DFT results

[r2SCAN molecular dynamics] β-Si3N4(10-10) with 4.5 NH2 and 4.5 NH per nm², recoil ejection of Si(NH2) from the surface, kick along the outward normal to the group Si(NH2) as a whole, which has 3 Si-N bonds to the surface and whose Si lies 2.23 Å below the highest atom, 1.32 nm² cell at 0 K, one trajectory after a recoil of 18.95 eV: magnetisation integrated within the Si(NH₂) group's atomic spheres at t = 5.92 fs = 0.00 μ_B, magnetisation integrated within the Si(NH₂) group's atomic spheres at t = 11.97 fs = 0.00 μ_B, magnetisation integrated within the Si(NH₂) group's atomic spheres at t = 19.59 fs = 0.00 μ_B, magnetisation integrated within the Si(NH₂) group's atomic spheres at t = 29.4 fs = 0.00 μ_B, magnetisation integrated within the Si(NH₂) group's atomic spheres at t = 40.43 fs = 0.00 μ_B, magnetisation integrated within the Si(NH₂) group's atomic spheres at t = 52.43 fs = 0.00 μ_B